| Formula | Symmetry | Theory | Result |
|---|---|---|---|
| InNZn2 | P63/mmc | LDA | calculated VBM–CBM gap 0.0 eV |
| PdSc2Zn | Fm-3m | r2SCAN | minimum optical phonon frequency ω_min at the Γ point (imaginary modes negative) 74.91 1/cm; electron-phonon coupling constant λ 0.449; electron MFP at 300 K 4.856 nm |